Computed values

Task: estimate the transition-state theory on optB88-vdW//r2SCAN+rVV10 result for the reaction Ru(tmm)(CO)3 → C7H5O3Ru* + H* (by C-H scission, on the surface's metal atoms; Ru(tmm)(CO)3 = tricarbonyl(trimethylenemethane)ruthenium) at a full inhibitor layer of aniline (bound by aniline → C6H6N* + ½ H2; 4.0 per nm²) on Ru(0001), with a quarter layer of O in hcp hollows (2×2) (1.76 nm² cell, gas at 10 Pa) (remark: not checked against measurements; an unconfirmed saddle; includes a rearrangement of the surface; the inhibitors move aside, over an unknown barrier; with estimated vibrations).
Answer: Arrhenius activation energy at 250 °C, relative to the adsorbed state 1.85 eV, log10 of the rate constant from the adsorbed state in s⁻¹ at 250 °C -6.9, log10 of the reverse rate constant in s⁻¹ at 250 °C 12.2 and log10 of the fraction of impinging molecules that react at 250 °C -19.5

Q: What does transition-state theory on r2SCAN+rVV10 give for the reaction [C6H6O3P]* + Ru(tmm)(CO)3 → [C6H6O3P]Ru(tmm)(CO)2* + CO (Ru(tmm)(CO)3 = tricarbonyl(trimethylenemethane)ruthenium) at a full inhibitor layer of phenylphosphonic acid (bound by PhPO3H2 → PC6H6O3* + ½ H2; 4.5 per nm²), less one molecule per cell, on clean (100) surface of TiN (1.78 nm² periodic slab, gas held at 10 Pa) (remark: not checked against measurements; a higher saddle may lie on the way; with estimated vibrations)?
A: The log10 of the net rate per site in s⁻¹ at 150 °C, for this reaction in the absence of competing ones is -30.1, the log10 of the net rate per site in s⁻¹ at 250 °C, for this reaction in the absence of competing ones is -24.8 and the log10 of the net rate per site in s⁻¹ at 350 °C, for this reaction in the absence of competing ones is -21.2.